crystal	symmetry	case	theory	result
BaO8RuS2	C2/m	-	HSE06	computed energy band gap 3.55 eV
PbCu16Hg8Si7Te32	P-42m	-	HSEsol	computed energy band gap 0.53 eV
CsCuSe3Zr	Cmcm	-	an optimally tuned hybrid (PBE-based, with a spin-orbit correction)	excess of the minimum direct energy gap over E_g as predicted by the optimally tuned hybrid 0.00 eV
FInO4W	C2/c	H at an interstitial site	derived from HSE06, and from the study of a defect (r²SCAN, against HSE06's band edges, with one trapped carrier's self-interaction removed), and from the study of a defect (r²SCAN, against HSE06's band edges)	E_form(H⁺) at the H donor level 1.04 eV
Zr2Ni6Rh	C2/m	(011) surface	r2SCAN	workfunction 4.20 eV
(100) O48OsSi16Sn7 surface	P2	-	r2SCAN	surface energy σ 1.31 J m⁻²
BaBi2Ca6O6Si	Cmcm	-	r2SCAN	shear modulus μ 32 GPa; Young modulus 79 GPa
InLiS2	R-3m	-	r²SCAN+rVV10	formation energy per atom -1.11 eV/atom